formula & space group & case & functional & remark & result \\
\hline
GaP & P6_3mc & brittle cleavage parallel to the (10-10) crystallographic plane, wurtzite structure, cut between atomic planes 2.22 Å apart, with Ga and P outermost on both sides & r2SCAN & - & rigid separation energy (at a rigid opening of 0.15 Å) 0.088 J/m²; rigid separation energy (at a rigid opening of 0.3 Å) 0.292 J/m²; rigid separation energy (at a rigid opening of 0.45 Å) 0.553 J/m²; rigid separation energy (at a rigid opening of 0.55 Å) 0.738 J/m²; rigid separation energy (at a rigid opening of 0.6 Å) 0.832 J/m²; rigid separation energy (at a rigid opening of 0.8 Å) 1.190 J/m² \\
NH2- and NH-covered beta-phase Si3N4(0001) (6.0 and 6.0 per nm², respectively) & - & N atom (in C2H10N3Si; bonded to H, N and Si) of the adsorbed product of the step N-SiH(NMe2)2* + N2H4 → N-SiH(NMe2)(NHNH2)* + HNMe2 (earlier: SiH(NMe2)3 binds at N-H and loses NMe2 as HNMe2), coverage 0.67 per nm² & r²SCAN ΔSCF on r²SCAN+rVV10 geometries & not checked against measurements; the product may have lower forms & core-level N 1s binding-energy shift (relative to N bonded to 2 H and N in gaseous N2H4) -2.75 eV; initial-state part of the N 1s shift (relative to N bonded to 2 H and N in gaseous N2H4) -0.73 eV; final-state (screening) part of the N 1s shift (relative to N bonded to 2 H and N in gaseous N2H4) -2.02 eV \\
zinc-blende Ge0.5Si0.5 & - & Cd substitutional on Si (Cd_Si), ordered model, charge -2, no free-carrier scattering, 1e20 defects/cm³ & HSE06 (partly with r²SCAN force constants) + T-matrix and Boltzmann transport & the same calculation in r2SCAN missed its lab check on dopants that give free carriers; the real, disordered material conducts heat much less well & lattice thermal conductivity at 300 K (free paths limited by boundaries to 20 nm) 7.62 W/(m K); lattice thermal conductivity at 300 K (free paths limited by boundaries to 100 nm) 14.9 W/(m K); lattice thermal conductivity at 300 K (free paths limited by boundaries to 1000 nm) 24.5 W/(m K) \\
fluorinated anatase TiO2(101), with 5.2 terminal F and 5.2 bridging F per nm² & - & surface Ti atom (bonded to 2 F and 3 O, and to 2 O of the adsorbate; 1.0 Å below the adsorbate-free surface's top heavy atom) beside intact adsorbed acetylacetone (enol), coverage 0.86 per nm² & r²SCAN on r²SCAN+rVV10 geometries & a bond of the surface opens; less sure, as electrons probably drifted into a level that the hole pulls down & Bader charge of Ti (with the core hole, counting its charge) 2.17 e \\
α-cristobalite SiO2(101) with 4.9 single silanols per nm² & - & reaction O-Ga(NMe2)2* + H2O → O-Ga(NMe2)(OH)* + HNMe2 (co-reactant's ligand exchange; following O-H* + Ga(NMe2)3 → O-Ga(NMe2)2* + HNMe2; the grafted Ga is bonded to one O and one OH of the surface), 1.63 nm² cell & transition-state theory on RPBE//r²SCAN+rVV10 & r2SCAN+rVV10 missed its lab check on barriers; a barrierless path may exist & log10 of the rate constant of crossing the barrier in s⁻¹ (from the adsorbed state, 100 °C) 11.6; log10 of the rate constant of crossing the barrier in s⁻¹ (from the adsorbed state, 200 °C) 11.8; log10 of the rate constant of crossing the barrier in s⁻¹ (from the adsorbed state, 300 °C) 12.0; log10 of the rate constant of crossing the barrier in s⁻¹ (from the adsorbed state, 400 °C) 12.1 \\
the reaction TiCpCl3* → TiCpCl2* + Cl* on Si-terminated C54-TiSi2(111) precovered with 8.8 Cl per nm² & - & 1.36 nm² cell & harmonic transition-state theory on rev-vdW-DF2 & this method missed its lab check on clean surfaces' barriers; the surface itself rearranges; the layer rearranges into a lower form than its reference; the layer has a lower arrangement that the search missed; counts from the reactant's rearranged layer; the top may be too high, as its layer is in a higher form than the reactant's; the search may have missed a lower arrangement of the layer; may include a further rebuilding of the surface; no saddle, and the path may rise further; may be too fast, as any rise to the separated fragments isn't counted & log10 of the forward rate constant in s⁻¹ (200 °C) -9.7; log10 of the forward rate constant in s⁻¹ (300 °C) -6.0; log10 of the forward rate constant in s⁻¹ (400 °C) -3.5 \\
aqueous conversion of [Ce(C4H5O6)(H2O)6]³⁺ (dodecahedral, singlet, ligand bound by 1 alcohol O and 1 carboxyl O, protonated at alcohol O and carboxyl O ×2) to [Ce(C4H5O6)(H2O)7]³⁺ (tricapped trigonal prismatic, singlet, ligand bound by 1 alcohol O and 1 carboxyl O, protonated at alcohol O and carboxyl O ×2) & - & balanced by liquid water; ligand, in any protonation state: L-tartrate & ωB97M-V/SMD//B3LYP-D4 with no outer waters & not checked against measurements & standard Gibbs energy change at 25 °C -0.2 kJ/mol \\
NH2O⁻ attack on Si(SiH3)2(OH)-H (a cluster representing silicon) with Si–H cleavage in water & - & 3 further explicit waters, etchant at 1 mol/L, associative path & DLPNO-CCSD(T)/CBS//B3LYP-D4 plus ωB97M-V/SMD solvation & this method missed its lab check & Gibbs energy barrier at 25 °C (largest rise from the reactants or any minimum reached first) 65.9 kJ/mol; log10 of the Eyring rate per bond in s⁻¹ (25 °C, 1 mol/L of etchant) 1.2 \\
antiferroelectric PbZrO3 & - & Fe substitutional on Zr (Fe_Zr) & r²SCAN with HSE06 band edges & this method missed its lab check on levels & zero phonon line (hole capture at charge -2) 2.79 eV; relaxation energy (hole capture at charge -2) 0.90 eV; mean phonon energy (hole capture at charge -2) 64 meV; lower bound on the Huang Rhys factor (hole capture at charge -2) 14.1; classical barrier to nonradiative capture (hole capture at charge -2) 1.00 eV; emission width at 300 K (hole capture at charge -2) 0.61 eV \\
amorphous indium gallium zinc oxide with an atomic ratio of In:Ga:Zn = 1:1:4 & - & Ga atom (bonded to 4 O; 3.28 Å from the defect) at interstitial H (charge -1; as a hydroxyl; nearest metals Zn at 2.3 Å, Zn at 2.5 Å, Zn at 2.5 Å, Zn at 2.6 Å and Ga at 2.9 Å) & LAK on r²SCAN geometries & such values missed their lab check; a learned potential made the glass; it may ionize in a larger cell; metals trap two of the electrons, and in HSE06 such forms are almost never as stable as charge +1; includes a lasting rearrangement of the glass & quadrupole coupling C_Q of ⁷¹Ga 21.9 MHz \\
baddeleyite-type HfO2 & - & complex formed by a Lu substitutional on Hf and a W substitutional on Hf (Lu_Hf–W_Hf), charge 0, spin 1/2, about C1 symmetry, nucleus: Hf with 7 O at 2.04 to 2.23 Å, 3.41 Å from the atom with the most spin & HSE06 & hardly checked against measurements for such a metal; the isotropic part lacks core polarization & isotropic ¹⁷⁷Hf hyperfine coupling a 26.4 MHz; axial ¹⁷⁷Hf hyperfine coupling b (A∥ = a + 2b) 0.96 MHz \\
a Si dangling bond (backed by three N) with Sb in place of the Si near the interface of Si3N4 on the polar faces of Al0.25Ga0.75N & - & 5.1 Å into the amorphous Si3N4 from interface 2, the N face, (000-1), of Al0.25Ga0.75N against Si3N4 & HSE06 & one site in one model; its depth differs with its charge & net spin moment (charge state 0) 0.00 μB; length of the Sb atom's shortest bond, to N (charge state 0) 1.980 Å; intrinsic atomic orbital (IAO) charge of the Sb atom (charge state 0) 1.28 e \\
H elimination from adsorbed SiH3CH3 to adsorbed SiH2CH3 on Si-terminated PtSi(011) (lattice axes b < a < c) carrying 5.1 F/nm² & - & 1.58 nm² cell & optB88-vdW//rev-vdW-DF2 & the same calculation in rev-vdW-DF2 missed its lab check on clean surfaces' barriers; it binds differently on the clean surface & energy of the transition state less that on the clean surface, both relative to the gas -0.10 eV \\
amorphous In-Zn-O with In:Zn = 1:3 & - & O atom (bonded to 1 In and 3 Zn; 3.15 Å from the defect) at an O vacancy (charge +2; the missing O was bonded to 1 In and 3 Zn; nearest metals Zn at 2.2 Å, Zn at 2.4 Å, Zn at 2.4 Å, In at 2.6 Å and Zn at 3.1 Å) & LAK on r²SCAN geometries & such values missed their lab check; a learned potential made the glass & quadrupole coupling C_Q of ¹⁷O 2.57 MHz \\
reaction NiCp(NO)(g) → Ni(s) + 5/2 C2H2(g) + NO(g) & - & - & RPBE//rev-vdW-DF2 & this method missed its lab check, putting depositions too far uphill & electronic reaction energy 5.84 eV; reaction free energy with each gas at 1 bar (200 °C) 3.57 eV; reaction free energy with each gas at 1 bar (300 °C) 3.16 eV; reaction free energy with each gas at 1 bar (400 °C) 2.74 eV \\
a shorted capacitor of polar (Pca21) Hf0.5Zr0.5O2 (001) between Ta-ended TaN(111) electrodes & - & 8 cation planes thick, ordered alloy, rock-salt TaN strained to fit the film, abrupt single-domain model, polarization counted from cubic fluorite, polarized from bottom to top, with one O moved from the film's outermost layer into the electrode at the top interface, one per 79 Å², neutral cell, planes counted from the interface that the polarization points away from & r²SCAN+rVV10 & not checked against measurements; an electrode reconstructed; the defect may be spread over several sites & defect-induced band shift relative to the Fermi level in cation plane 7 -0.26 eV; defect-induced band shift relative to the Fermi level in cation plane 8 -0.21 eV \\
H-decorated V_O near the interface between the (001) face of monoclinic HfO2 and amorphous SiO2 & - & 1.5 Å into the monoclinic HfO2 from interface 1 & HSE06 & one site in one model; the defect moves or rebonds away from this site & net spin moment (charge state -1) 0.00 μB; length of the H atom's shortest bond, to Hf (charge state -1) 1.906 Å; intrinsic atomic orbital (IAO) charge of the H atom (charge state -1) -0.26 e \\
pristine Mo(110) & - & surface Mo atom (bonded to 10 Mo, and to Si of the adsorbate; level with the adsorbate-free surface's top heavy atom; one of 2 alike) beside reacted SiH3Cl (split into SiH2 (on Mo), H (on Mo) and Cl (on Mo)), coverage 0.89 per nm² & r²SCAN+rVV10 & other products may be lower & shortest bond length Mo-Mo 2.64 Å; longest bond length Mo-Mo 3.21 Å; bond length Mo-Si (to the adsorbate) 2.46 Å \\
Zn-doped InAlP2 (P-4m2, 6.25% of Al sites substituted, 6.8×10²⁰ cm⁻³) & - & ordered alloy, periodic array of neutral dopants, at the undoped r2SCAN lattice, no spin-orbit coupling & TASK on r²SCAN geometries & not checked against measurements & Fermi level below the valence band edge 0.196 eV; Fermi level below the conduction band edge 2.751 eV \\
C-doped GaAlAs2 (P-4m2, 3.12% of As sites substituted, 6.8×10²⁰ cm⁻³) & - & ordered alloy, periodic array of neutral dopants, at the undoped r2SCAN lattice, no spin-orbit coupling & TASK on r²SCAN geometries & not checked against measurements & number of free holes per dopant 1 \\
CH2NH adsorbed on η2-CuAl(001) terminated by Al and Cu (axes b < c < a) & - & - & detailed balance with unit sticking on optB88-vdW//rev-vdW-DF2 & the same calculation in rev-vdW-DF2 missed its lab check on binding energies & log10 of the desorption rate constant in s⁻¹ (200 °C) -5.9; log10 of the desorption rate constant in s⁻¹ (300 °C) -1.8; log10 of the desorption rate constant in s⁻¹ (400 °C) 1.1 \\
amorphous indium gallium zinc oxide with an atomic ratio of In:Ga:Zn = 2:1:2 & - & O atom (of those within 4 Å) whose 1s level changes most at interstitial H (charge -1) & LAK on r²SCAN geometries & such values missed their lab check; a learned potential made the glass; some sites aren't minima in HSE06; some sites include a lasting rearrangement of the glass; most sites probably have a lower form & size of the quadrupole coupling C_Q of ¹⁷O (mean over the 5 sites where it's bonded to 1 In, 1 Ga and 1 Zn) 4.00 MHz; size of the quadrupole coupling C_Q of ¹⁷O (mean over the 4 sites where it's bonded to 1 In and 3 Zn) 2.93 MHz \\
splitting of chemisorbed Mo(OH)Cl4 into adsorbed MoOCl4 and a hydrogen adatom on Si-terminated Mo5Si3(110) & - & - & RPBE//rev-vdW-DF2 & this method puts whole depositions too far uphill & reaction energy (each species adsorbed separately) -0.12 eV \\
O vacancy near the Al2O3/As-terminated GaAs(001) interface & - & 4.7 Å into the amorphous Al2O3 from interface 1, the upper As-terminated (001) face of GaAs against Al2O3, at a site bonded to 2 Al & TASK & one site in one model; one charge is only metastable; the same calculation in HSE06 missed its lab check & transition level above valence band of GaAs (+1/0) -0.99 eV \\